An N atom (in C4H13N2Si; bonded to 2 C and Si) of the adsorbed product of the step O-H* + SiH(NMe2)3 → O-SiH(NMe2)2* + HNMe2 on amorphous SiO2 surface with OH at an areal density of 4.1 nm⁻² (coverage 0.69 per nm²) was studied in HSE06 ΔSCF on r²SCAN+rVV10 geometries (remark: its lab check passed, but had no case like this; one small patch, and a learned potential made the glass; the surface is metastable, as it has a lower form; the product may have lower forms), where its core-level N 1s binding energy (from the vacuum level of the adsorbate-free surface, calibrated to one measured line) equals 404.15 eV. An N atom (bonded to 2 C and Hf) of intact adsorbed Hf(NMe2)4 on pristine (0001) facet of β-phase Si3N4 (coverage 0.67 per nm²) was studied in HSE06 ΔSCF on r²SCAN+rVV10 geometries (remark: its lab check passed, but had no case like this; the surface is metastable, as it has a lower form; partly dissociated, with a bond stretched by over 18%), where its core-level N 1s binding energy (from the vacuum level of the adsorbate-free surface, calibrated to one measured line) equals 403.39 eV and its core-level N 1s binding-energy shift (relative to the substrate's own line) equals 0.73 eV.